crystal & system & theory & Ag Bader charge [e] & Ag magnetic moment (Hirshfeld) [μB] & total spin moment M$_{tot}$ [μB] & closest Ag–C distance [angstrom] \\
\hline
one Ag atom on free-standing pristine graphene, at 4% biaxial tension & where it lands & r2SCAN+rVV10 & 0.04 & 0.81 & 1 & 2.57 \\